First-principles data

PBEsol predicts that ordered In0.5Ga0.5N (#123) (at 20 GPa) has a volume of 10 Å³/atom.

MACE-MPA-0+D3(BJ) (machine-learned potential) gives ZnSnPBi (#24) (remark: doubtful: it relaxed to a cell whose proportions differ from the given one's by over 8%) a lowest optical phonon at the zone centre (negative if imaginary) of 34.31 cm⁻¹.

vdW-DF-cx predicts that PtMnSb (I-4m2) (remark: not the ground state) has a density of states within about 0.4 eV of the Fermi level of 0.485 states/eV per atom and a largest spin moment on one atom of 3.933 μB. In experiments on PtMnSb (half-Heusler, F-43m), the ordered moment is 4.02 μB (for Mn, spin moment only, XMCD sum rules).

LDA gives MnP-type platinum monogermanide (#62) (-0.8% biaxial strain in the (001) plane) a density of states within about 0.2 eV of the Fermi level of 0.265 states/eV per atom.